- cubic GaSb (No. 216), in shear on (001) along [100], other stresses relaxed: DFT (PBEsol) (remark: the same calculation in r2SCAN missed its lab check) ideal shear strength (first maximum of the true stress) 6.11 GPa